Calculated properties

GGA-PBEsol gives a sheet of PtSe2 (+2% biaxial strain in its plane) a calculated band gap E_g of 1.2 eV.
r2SCAN meta-GGA gives L12 Pd₃Au (+2% biaxial strain in the (110) plane) a calculated band gap E_g of 0.0 eV.
LAK predicts that Ni₄FeRu₃ [R3̄m] (at 5 GPa) has a calculated band gap E_g of 0.0 eV.
HSE06+D3(BJ) predicts that InBSb₂ [R3] has a calculated band gap E_g of 0.0 eV.
GGA-PBE predicts that SrAl₂HfO₆ [R32] (at 3 GPa) has a calculated band gap E_g of 3.7 eV.
GGA-PBE gives Nb₃Mo₂CN₄ [Amm2] a calculated band gap E_g of 0.0 eV.
GGA-PBEsol predicts that ordered In₀.₅Ga₀.₅P [P3m1] has a calculated band gap E_g of 0.6 eV. Experiment gives In0.5Ga0.5P (phase not stated) a band gap of 1.8 eV.
B3LYP gives cubic SrHfO₃ [Pm3̄m] a calculated band gap E_g of 5.7 eV. When it is measured, the band gap is 6.1 eV (cubic perovskite).
PBE0 predicts that wurtzite InN [P6₃mc] (+0.5% biaxial strain in the (0001) plane) has a calculated band gap E_g of 1.4 eV. When unstrained InN (wurtzite, P63mc) is measured, the band gap is 0.69 eV (0 K).
r2SCAN meta-GGA gives δ-Ni₅Ga₃ (+1% uniaxial strain along [001]) a calculated band gap E_g of 0.0 eV.
GGA-PBEsol gives a two-dimensional (2D) nanosheet of Ga₂Sb₄Te₉ a calculated band gap E_g of 0.2 eV.
HSE06@PBE predicts that NaAgO [I4/mmm] has a calculated band gap E_g of 2.3 eV.
PW91 predicts that GaAlPSb [Pmm2] (-2% biaxial strain in the (010) plane) has a calculated band gap E_g of 0.3 eV.
SCAN predicts that ordered In₀.₇₅Ga₀.₂₅N [P1] (Cm order with 42% unlike pairs) has a calculated band gap E_g of 0.2 eV.
optB88-vdW predicts that MgGe2SnO5 [P3m1] (remark: doubtful: the gap is so narrow that the bands may be crossed or inverted) has a calculated band gap E_g of 0.0 eV.
rSCAN gives InAlSb2 [R3m] a calculated band gap E_g of 0.8 eV.